Simulation summary

Within vdW-DF3-opt1, Y4Zr3O12 (R-3) is found to have a conduction-band effective mass of 0.95 mₑ.
Within r²SCAN+D3(BJ), InBiS (C2/m) is found to have a conduction-band effective mass of 0.14 mₑ.
A sheet of ZrPtSSe3 (Pm) (2 monolayers) was studied in HSE06+D3 (remark: doubtful), where its conduction-band effective mass equals 0.46 mₑ.
LiAgMoO4 (I-4) was studied in TM, where its conduction-band effective mass equals 0.87 mₑ.
Mg2GeSe4 (I-42m) was studied in WC, where its conduction-band effective mass equals 0.74 mₑ.
Li2BaSiTe4 (I-42m) was studied in DFT-PBEsol, where its conduction-band effective mass equals 0.32 mₑ.
A sheet of Hf3Pt2Se10 (C2/m) (2 monolayers) was studied in vdW-DF-C09, where its conduction-band effective mass equals 0.68 mₑ.
SrGeF (R-3m) was studied in DFT-PBEsol, where its conduction-band effective mass equals 0.08 mₑ.
Within DFT (r2SCAN), ordered Rb0.5Na0.5Mg0.75Cd0.25Bi (Fmm2) is found to have a conduction-band effective mass of 0.06 mₑ.
Within mBEEF, BaYNO (Pca21) is found to have a conduction-band effective mass of 0.44 mₑ.
ScTiTaO6 (P42nm) was studied in GAM, where its conduction-band effective mass equals 2.21 mₑ.
Within HISS, a sheet of ordered In0.25Ga0.75Se (Cm) (1 layer thick) is found to have a conduction-band effective mass of 0.18 mₑ.
Within DFT-PBEsol, Ta2SnO6 (C2/m) is found to have a conduction-band effective mass of 0.91 mₑ.
Ga3PAsSb (Cmc21) was studied in GLLB-SC, where its conduction-band effective mass equals 0.07 mₑ.
Within DFT (r2SCAN), GaSO3H (P-1) is found to have a conduction-band effective mass of 1.01 mₑ.
P2WO8 (P-3m1) was studied in TASK, where its conduction-band effective mass equals 0.74 mₑ.
A sheet of HfSSe was studied in DFT-PBEsol (remark: doubtful: the result may have an error that comes from the set-up or the analysis), where its conduction-band effective mass equals 0.36 mₑ.
ordered GaP0.6As0.4 (Cm) was studied in DFT-PBEsol (remark: doubtful), where its conduction-band effective mass equals 0.08 mₑ.
ordered Mg0.2Cd0.2Zn0.6Te (R3m) was studied in AM05, where its conduction-band effective mass equals 0.09 mₑ.
ordered LiBr0.5I0.5 (I-42d) was studied in DFT (LDA), where its conduction-band effective mass equals 0.36 mₑ.
Hf2Zr3S7Se3 (Cm) was studied in MS0 (remark: doubtful), where its conduction-band effective mass equals 0.61 mₑ.
ordered HfSi0.5Ge0.5O4 (I-4m2) was studied in mBJ (remark: doubtful), where its conduction-band effective mass equals 1.79 mₑ.
Within HSE06+D3(BJ), Bi5SbS4Te5 (Cm) (remark: doubtful) is found to have a conduction-band effective mass of 0.19 mₑ.
Within hybrid DFT (HSE06), ordered In0.5Ga0.5S (P21/m) is found to have a conduction-band effective mass of 0.41 mₑ.